First-principles data

## amorphous InGaZnO4 of low density (5.53 g/cm³), O atom (bonded to 1 In, 1 Ga and 1 Zn; 3.86 Å from the defect) at interstitial H (charge -1; as H on metal; nearest metals Zn at 1.7 Å, In at 1.9 Å, Zn at 3.0 Å, Ga at 3.3 Å and Ga at 3.5 Å)
LAK on r2SCAN geometries results
remark: such values missed their lab check; a learned potential made the glass; usually not the lowest form at this charge
nuclear quadrupole coupling constant C_Q of ¹⁷O: 4.71 MHz